DFT (PBEsol) predicts that Hf3CO2 in Immm, #71 (biaxially strained by +1% in the (001) plane) has an electronic density of states near the Fermi level (within about 0.2 eV) of 0.334 states/eV per atom, a ΔE vs. the undeformed cell of 2.334 meV/atom and a direction-averaged in-plane stress σip (positive for tension) of 2.908 GPa. BEEF-vdW predicts that LaRuSn in P4/nmm has an electronic density of states near the Fermi level (within about 0.2 eV) of 1.024 states/eV per atom. HSE12s+SOC predicts that Ca3InO in Pm-3m, #221 has an electronic density of states near the Fermi level (within about 0.2 eV) of 0.506 states/eV per atom. HSE06 hybrid DFT gives Ta2Pt in I4/mmm, #139 an electronic density of states near the Fermi level (within about 0.2 eV) of 0.805 states/eV per atom and a mean Fermi velocity ⟨vF⟩ of 4.514 10⁵ m/s. DFT-LDA predicts that W2AlSi3 in P4mm has an electronic density of states near the Fermi level (within about 0.2 eV) of 0.345 states/eV per atom. WC predicts that Au5Ag in P-62m, #189 (applied [0001]–[11-20] shear of +2.25%) has an electronic density of states near the Fermi level (within about 0.2 eV) of 0.295 states/eV per atom. HSE06 hybrid DFT predicts that Zr2HfC3 in Immm has an electronic density of states near the Fermi level (within about 0.2 eV) of 0.101 states/eV per atom. r2SCAN+SOC predicts that AuGeAs2 in C2/m, #12 (biaxially strained by +3% in the (100) plane) has an electronic density of states near the Fermi level (within about 0.2 eV) of 0.289 states/eV per atom, a mean Fermi velocity ⟨vF⟩ of 9.189 10⁵ m/s, a ΔE vs. the undeformed cell of 16.34 meV/atom and a direction-averaged in-plane stress σip (positive for tension) of 4.043 GPa. HSE06 hybrid DFT gives Ti2Pb in Cmcm, #63 (remark: doubtful: it relaxed to a cell whose proportions differ from the given one's by over 8%) an electronic density of states near the Fermi level (within about 0.2 eV) of 0.743 states/eV per atom. DFT-LDA predicts that quaternary Heusler VFeCoSi (at the lattice parameters of VFeCoGa) has an electronic density of states near the Fermi level (within about 0.2 eV) of 0.638 states/eV per atom, a mean Fermi velocity ⟨vF⟩ of 1.840 10⁵ m/s, a spin polarization near EF of 77.56 % and a maximum atom-resolved spin moment of 0.992 Bohr magnetons. GAM gives Y3Ag2Al in P-3m1, #164 an electronic density of states near the Fermi level (within about 0.2 eV) of 0.968 states/eV per atom. DFT (PBEsol) gives MgY4Ga3 in P4/mmm, #123 an electronic density of states near the Fermi level (within about 0.2 eV) of 0.598 states/eV per atom, a GH of 35.50 GPa, a polycrystalline Young's modulus (Hill) of 89.91 GPa, an elastic stiffness constant C11 of 128.0 GPa, an elastic stiffness constant C12 of 11.70 GPa and an elastic stiffness constant C13 of 53.38 GPa. r2SCAN+rVV10 predicts that MoCo2B2 in I4/mmm, #139 (at the lattice parameters of NbCo2B2) has an electronic density of states near the Fermi level (within about 0.2 eV) of 0.576 states/eV per atom. AM05 predicts that Mg3Zn2Ag3 in P-62m, #189 has an electronic density of states near the Fermi level (within about 0.2 eV) of 0.310 states/eV per atom. r2SCAN meta-GGA gives YSc3 in P63/mmc, #194 an electronic density of states near the Fermi level (within about 0.2 eV) of 1.939 states/eV per atom. HSE06 hybrid DFT gives ScZnGa5 in P4/mmm, #123 an electronic density of states near the Fermi level (within about 0.2 eV) of 0.286 states/eV per atom. WC gives YNiP in P63/mmc, #194 an electronic density of states near the Fermi level (within about 0.2 eV) of 0.514 states/eV per atom. r2SCAN meta-GGA gives CaLa2Ga3 in P4/mmm, #123 an electronic density of states near the Fermi level (within about 0.2 eV) of 0.682 states/eV per atom. r2SCAN meta-GGA gives Ti3Pt in P63/mmc an electronic density of states near the Fermi level (within about 0.2 eV) of 1.124 states/eV per atom. r2SCAN meta-GGA gives Ta2Se3 in P21/m, #11 (biaxially strained by -2% in the (010) plane) an electronic density of states near the Fermi level (within about 0.2 eV) of 0.380 states/eV per atom, a ΔE vs. the undeformed cell of 7.795 meV/atom and a direction-averaged in-plane stress σip (positive for tension) of -3.261 GPa. HSE03 gives CdSn in Pm-3m, #221 an electronic density of states near the Fermi level (within about 0.2 eV) of 0.433 states/eV per atom and a mean Fermi velocity ⟨vF⟩ of 13.72 10⁵ m/s. revTPSS gives Pb2Si3C4Ge in I-4m2 an electronic density of states near the Fermi level (within about 0.2 eV) of 0.117 states/eV per atom. LAK gives WNi4 in I4/mmm, #139 an electronic density of states near the Fermi level (within about 0.2 eV) of 0.957 states/eV per atom, a spin polarization near EF of -48.97 % and a maximum atom-resolved spin moment of 0.895 Bohr magnetons. r2SCAN meta-GGA gives C15 LaPt2 in Fd-3m an electronic density of states near the Fermi level (within about 0.2 eV) of 0.377 states/eV per atom.